DFT results

* BaAuSb (No. 194): HSE06 with spin-orbit coupling spin–orbit lowering of the HSE06 gap Eg 0.00 eV
* Bi₂IBr (No. 12): HSE06 with spin-orbit coupling spin–orbit lowering of the HSE06 gap Eg 1.06 eV